Calculated properties

An O atom (bonded to 1 In and 2 Ga; 3.23 Å from the defect) at an O vacancy holding one H (charge +1; as H on metal; the missing O was bonded to 1 In, 1 Ga and 1 Zn; nearest metals Ga at 1.8 Å, Zn at 2.3 Å, In at 2.6 Å, Ga at 3.2 Å and Zn at 3.3 Å) in amorphous In-Ga-Zn oxide (In:Ga:Zn = 1:2:1) was studied in HSE06 on r2SCAN geometries (remark: such values missed their lab check; a learned potential made the glass), where its quadrupole coupling C_Q of ¹⁷O equals 6.46 MHz. Within HSE06 on r2SCAN geometries, an O atom (bonded to 4 Zn; to 1 In and 3 Zn without the defect; 3.90 Å from the defect) at interstitial H (charge -1; as a hydroxyl; nearest metals Zn at 2.3 Å, Zn at 2.4 Å, Zn at 2.4 Å, In at 2.7 Å and Zn at 2.8 Å) in amorphous In-Zn-O with In:Zn = 1:3 (remark: such values missed their lab check; a learned potential made the glass; it may ionize in a larger cell; metals trap two of the electrons, and in HSE06 such forms are almost never as stable as charge +1; includes a lasting rearrangement of the glass) is found to have a quadrupole coupling C_Q of ¹⁷O of -1.40 MHz.